DFT results

crystal, symmetry, experimental value, theory, remark, result
Y2AlCrO6, "P21/c, #14", -, r²SCAN+U, the magnetic order is undecided, maximum magnetic moment on an individual atom 2.40 Bohr magnetons; net magnetization 0.00 T; FM stabilisation energy against the most favourable competing order 0.0 meV per magnetic atom
Fe2O3·H2O, "P2/c, #13", "FeO(OH) (α (goethite), Pnma): ordered moment 4 μB (for Fe); FeOOH (goethite, Pnma): saturation magnetisation 0.0025 T (weak moment from uncompensated spins at vacancies)", r²SCAN+U+rVV10, -, maximum magnetic moment on an individual atom 3.92 Bohr magnetons; net magnetization 0.00 T; FM stabilisation energy against the most favourable competing order -244 meV per magnetic atom
calcium ruthenium trioxide, "Cmcm, #63", -, r²SCAN, -, maximum magnetic moment on an individual atom 1.05 Bohr magnetons; net magnetization 0.00 T; FM stabilisation energy against the most favourable competing order -81 meV per magnetic atom
Mn3AlN, "Pm-3m, #221", -, r²SCAN, -, maximum magnetic moment on an individual atom 2.90 Bohr magnetons; net magnetization 0.00 T; magnitude of the spin polarisation of the Fermi-level density of states 0.0 %; FM stabilisation energy against the most favourable competing order -68.8 meV per magnetic atom